Calculated properties

Calculations on a Zn atom (bonded to 4 O at 1.89 to 2.05 Å) (the higher in coupling of 2 such) in amorphous In-Ga-Zn oxide (In:Ga:Zn = 3:2:1) (defect-free, quenched sample 2) with LAK on r2SCAN geometries (remark: such values missed their lab check; a learned potential made the glass) yield a quadrupole coupling C_Q of ⁶⁷Zn of 21.5 MHz.
Calculations on bis(ethylcyclopentadienyl)ruthenium adsorbed on a full inhibitor layer of benzotriazole (bound by benzotriazole + OH* → C6H4N3* + H2O; 2.1 per nm²), less one molecule per cell, on a-SiO2 with an OH site density of 4.1 sites/nm² (1.45 nm² supercell) with transition-state theory on optB88-vdW//r2SCAN+rVV10 (remark: not checked against measurements; a better pose may have been missed; one patch of a glass that a learned potential made; the reference layer relaxed to a lower form; the slab has a lower form; with estimated vibrations) yield a Arrhenius activation energy of molecular desorption (250 °C) of 1.05 eV, a log10 of the rate constant of molecular desorption in s⁻¹ (150 °C) of 5.8, a log10 of the rate constant of molecular desorption in s⁻¹ (250 °C) of 8.2 and a log10 of the rate constant of molecular desorption in s⁻¹ (350 °C) of 9.8.
With ωB97M-V//r2SCAN+rVV10, we obtain for adsorbed SiH4 on clean GaSb(110) (coverage 0.63 × 10¹⁴ cm⁻², molecular state) (remark: the same calculation in r2SCAN+rVV10 missed its lab check) an adsorption energy (negative if bound) of -0.38 eV.
With r2SCAN+rVV10, we obtain for the reaction Ta-N + H2O → Ta-OH + H-N of one molecule with one Ta-N bond in amorphous Ta3N5 (at one 1.91 Å bond picked as typical, with the attacked Ta bonded to 4 N, and the leaving N to 3 Ta at angles of 109° and 133° to the bond, before the molecule comes) (remark: a learned potential made the glass) a Bader charge of the attacked Ta of 2.43 e and a Bader charge of the leaving N of -1.47 e.